AM05 gives Cs2Rb3AgO2Te (space group Pmm2) (remark: doubtful: it includes the strain energy of another functional's geometry) an excess enthalpy over a mechanical mixture of P4/mmm Cs5AgO2Te and P4/mmm Rb5AgO2Te of 2.982 meV atom⁻¹.